Simulation summary

ωB97X-D3(BJ) run on gaseous Ir(Me-amd)2⁺, singlet, cation of: bis(N,N'-dimethylacetamidinato)iridium (remark: a ground state's spin is unsure) finished: shortest Ir-N distance (center to ligand) = 1.915 Å, longest Ir-N distance (center to ligand) = 2.049 Å, smallest N-Ir-N angle = 65 degrees, largest N-Ir-N angle = 180 degrees
PBE0-D3(BJ) run on gaseous Ir(acnac)3, acnac: 4-methylamino-3-penten-2-onato finished: shortest Ir-N distance (centre to ligand) = 2.025 Å, longest Ir-N distance (centre to ligand) = 2.047 Å, shortest Ir-O distance (centre to ligand) = 2.010 Å, longest Ir-O distance (centre to ligand) = 2.019 Å, intrinsic atomic orbital charge on the central Ir = 1.16 e, Bader charge on the central Ir = 1.51 e
ωB97X-D3(BJ) run on gaseous Ir(Me-amd)⁻, doublet, rearranged, anion of: (N,N'-dimethylacetamidinato)iridium finished: shortest Ir-N distance = 1.970 Å
ωB97X-D3(BJ) run on gaseous Ir(Me-amd)(C2H4)2, name: (N,N'-dimethylacetamidinato)bis(ethylene)iridium finished: shortest Ir-N distance (center to ligand) = 2.081 Å, longest Ir-N distance (center to ligand) = 2.086 Å, Ir-C distance (center to ligand) = 2.097 Å, C2H4-Ir-C2H4 angle = 96 degrees, smallest C2H4-Ir-N angle = 100 degrees, largest C2H4-Ir-N angle = 164 degrees